Simulation summary

With DFT (r2SCAN), we obtain for FeScSi (Pnma) an elongation of the equilibrium shape of 1.02, a flatness of the equilibrium shape of 1, a share of the equilibrium shape on its main form of face of 36 %, a mean surface energy of the equilibrium shape of 1.80 J/m², a formation energy of a 5 nm particle of -0.390 eV per atom and a sphericity of the equilibrium shape of 0.95.